DFT (LDA) gives Hf12PbGe4C6Bi (P-6) a V/N of 15.8 A^3/atom.

DFT-r2SCAN gives AgInSi2O6 (C2/c) a V/N of 11.9 A^3/atom.

DFT-r2SCAN gives W<sub>31</sub>N<sub>48</sub> (C2, monoclinic) a V/N of 11.0 A^3/atom.

r2SCAN+rVV10 gives Mg<sub>2</sub>SnSe<sub>4</sub> (Cmmm, orthorhombic) a V/N of 23.3 A^3/atom.

DFT-r2SCAN gives LaSc<sub>4</sub>S<sub>6</sub> (Cmcm, orthorhombic) a V/N of 19.9 A^3/atom.

DFT-r2SCAN predicts that Th<sub>2</sub>Ni<sub>3</sub> (Cmcm, orthorhombic) has a V/N of 19.5 A^3/atom.

DFT-r2SCAN predicts that Pt<sub>2</sub>Hf<sub>7</sub>N<sub>6</sub> (P-3m1, trigonal) has a V/N of 12.9 A^3/atom.

DFT-r2SCAN gives In<sub>3</sub>AlO<sub>6</sub> (R3, rhombohedral) a V/N of 11.5 A^3/atom.